Simulation summary

Crystal; Space group; System; Functional; Remark; Isotropic ¹⁷O hyperfine coupling a [MHz]; Axial ¹⁷O hyperfine coupling b (A∥ = a + 2b) [MHz]
monoclinic hafnium oxide; #14; carbon-for-oxygen substitution, charge +1, spin 1/2, on the O site with 3 Hf at a mean 2.08 Å, about C1 symmetry, nucleus: O with 3 Hf at 2.04 to 2.10 Å, 2.76 Å from the atom with the most spin; r2SCAN on HSE06 geometries; in a test radical the isotropic part was over 25% off the all-electron value; -12.6; -4.68
α-quartz silica; -; interstitial hydrogen atom adjacent to a boron-for-silicon substitution, charge +1, spin 1/2, about C1 symmetry, nucleus: O with 1 B at 1.37 Å and 1 Si at 1.63 Å, 2.38 Å from the atom with the most spin; r2SCAN on HSE06 geometries; "HSE06, which gave the structure, may spread the hole too far; in a test radical the isotropic part was over 25% off the all-electron value"; -6.44; -7.53